{"formula": "perovskite-phase CaTiO3 with Nd occupying 1 of the Ca sites and Al occupying 1 of the Ti sites in 8 formula units", "case": "single stress-free SQS cell, P1, axes apc ≤ bpc ≤ cpc", "xc": "r2SCAN+rVV10", "remark": "not checked against measurements; the perovskite cell's tilts and polarity may come from its cation order; the cell is polar, so this may be a frozen ferroelectric's response; includes local shifts around the defects", "polarization P from ionic displacements and formal charges [μC cm⁻²]": 3.8}